Calculations on the La_Zr defect in HZO (HfZrO4) (space group Cmmm, orthorhombic) with hybrid DFT (HSE06) (remark: less sure for a partly filled d or f shell; a lower state may be missing; the host's gap may be too narrow; not checked against measurements) yield a transition level ε(+/-) measured from the VBM of 0.40 eV and a transition level ε(+/-) measured down from the CBM of 4.92 eV. With DD-r²SCAN, we obtain for the V_O defect in alpha-alumina (μ_tot(q = 0) = 0 μB, μ_tot(q = -1) = 1 μB) (remark: one charge is never the lowest (negative U)) a transition level ε(0/-) measured from the VBM of 9.06 eV and a transition level ε(0/-) measured down from the CBM of 1.09 eV.